Computed values

reaction 1/2 [ScCl3]2(g) + 5/2 SiH2Cl2(g) → ScSi(s) + 3/2 SiHCl3(g) + 7/2 HCl(g) by optB88-vdW//rev-vdW-DF2 (remark: this method missed its lab check, putting depositions too far uphill) -> electronic reaction energy 4.10 eV, reaction free energy with each gas at 1 bar (200 °C) 3.03 eV, reaction free energy with each gas at 1 bar (300 °C) 2.83 eV, reaction free energy with each gas at 1 bar (400 °C) 2.62 eV
the reaction WCl5(g) + 5/6 B2H6(g) → W(s) + 5/3 BCl3(g) + 5/2 H2(g) by r²SCAN+rVV10//rev-vdW-DF2 (remark: this method missed its lab check, putting depositions too far uphill) -> electronic reaction energy -1.46 eV, reaction free energy with each gas at 1 bar (200 °C) -2.99 eV, reaction free energy with each gas at 1 bar (300 °C) -3.24 eV, reaction free energy with each gas at 1 bar (400 °C) -3.50 eV
reaction Ti(CH3)2Cp2(g) + 4 SiH2I2(g) → TiSi(s) + SiI4(g) + 6 C2H4(g) + 2 SiI2(g) by r²SCAN+rVV10//rev-vdW-DF2 (remark: this method missed its lab check, putting depositions too far uphill) -> electronic reaction energy 4.35 eV, reaction free energy with each gas at 1 bar (200 °C) 1.56 eV, reaction free energy with each gas at 1 bar (300 °C) 0.93 eV, reaction free energy with each gas at 1 bar (400 °C) 0.31 eV
the reaction Cu(dmap)2(g) + 3 AlH(CH3)2(g) → CuAl(s) + 2 Al(CH3)3(g) + 2 Hdmap(g) + 1/2 H2(g), Hdmap: 1-dimethylamino-2-propanol, dmap: 1-dimethylamino-2-propoxide by RPBE//rev-vdW-DF2 (remark: this method missed its lab check, putting depositions too far uphill) -> electronic reaction energy -3.49 eV, reaction free energy with each gas at 1 bar (200 °C) -3.54 eV, reaction free energy with each gas at 1 bar (300 °C) -3.60 eV, reaction free energy with each gas at 1 bar (400 °C) -3.65 eV